First-principles data

Within HSE06@PBE, the (001) surface of LiI (Fm-3m) (5.9 Å film) is found to have a calculated band gap of 5.15 eV. Experimentally, bulk LiI (rock salt, Fm-3m) has a band gap of 6.1 eV (mostly low-temperature values).

Within HSE06@PBE, a Cd2HgS2Se(11-20) slab (#156) (d_slab = 6.4 Å) is found to have a CBM depth below vacuum of 4.23 eV.

a GaBAs2(11-20) slab (#160) (d_slab = 11.2 Å) was studied in DFT (PBE), where its γ_surf equals 0.37 J m-2.

CdInAlO4 (#160) was studied in MACE-MPA-0 (machine-learned potential), where its average volume per atom equals 12.7 Å³ per atom.

Within DFT (PBEsol), a ZnZrO3(11-20) slab (#161) (d_slab = 10.6 Å) is found to have a valence band maximum below the vacuum level of 6.77 eV.

Within rSCAN, ZrNb3Si2C6 (#156) is found to have a density of states within about 0.4 eV of the Fermi energy of 0.259 states/eV per atom.

an ordered Cd0.8Zn0.2Te(100) slab (#44) (d_slab = 6.9 Å) was studied in DFT (PBE), where its nearest-neighbor distance averaged over all atoms equals 2.744 Å, its slab thickness between the outermost nuclei equals 5.053 Å and its minimum atomic pair distance r_min equals 2.609 Å.

an ordered CaCl1.5Br0.5(11-20) slab (#187) (d_slab = 9.4 Å) was studied in DFT (PBEsol), where its nearest-neighbor distance averaged over all atoms equals 2.646 Å, its slab thickness between the outermost nuclei equals 8.711 Å and its minimum atomic pair distance r_min equals 2.551 Å.